DFT results

Q: What does r2SCAN+D3(BJ) give for C4H6N4O3Se2 (P-1) (-2.4% biaxial strain in the (100) plane) (remark: doubtful)?
A: The hole eff. mass (directional harmonic avg.) is 5.336 m0.

Q: What does PBEsol give for MgAlInSnO6 (R3) (remark: doubtful)?
A: The hole eff. mass (directional harmonic avg.) is 1.700 m0.

Q: What does r2SCAN give for scheelite-type YVO4 (I41/a)?
A: The hole eff. mass (directional harmonic avg.) is 2.213 m0.

Q: What does LDA give for CsSbTe2 (R3m) (remark: doubtful)?
A: The hole eff. mass (directional harmonic avg.) is 1.412 m0.

Q: What does rVV10 give for triclinic C₁₆H₄F₆P₂Se₂ (P-1) (at 3 GPa)?
A: The hole eff. mass (directional harmonic avg.) is 1.692 m0.

Q: What does PBEsol give for cubic Al1 F6 La1 (Fm-3m) (-2% uniaxial strain along [110]) (remark: doubtful)?
A: The hole eff. mass (directional harmonic avg.) is 5.597 m0.

Task: estimate the HSE06 result for trigonal Ag1 F3 Li2 (P-3m1) (at 3 GPa) (remark: doubtful: two programs disagree under PBEsol).
Answer: hole eff. mass (directional harmonic avg.) 2.614 m0

Task: estimate the GLLB-SC result for orthorhombic Mo1 O8 Ta2 (Cmm2).
Answer: hole eff. mass (directional harmonic avg.) 2.552 m0